Calculated properties

| Compound | Case | Method | Remark | Principal ⁹¹Zr hyperfine value (smallest in size) [MHz] | Principal ⁹¹Zr hyperfine value (middle in size) [MHz] | Principal ⁹¹Zr hyperfine value (largest in size) [MHz] |
|---|---|---|---|---|---|---|
| m-ZrO2 | Ru on the Zr site, charge 0, spin 1, about C1 symmetry, nucleus: Zr with 7 O at 2.05 to 2.26 Å, 3.17 Å from the atom with the most spin | HSE06 hybrid DFT | hardly checked against measurements for such a metal; the isotropic part is numerically unsure by about 3 MHz; the isotropic part lacks core polarization | -9.32 | -9.95 | -12.6 |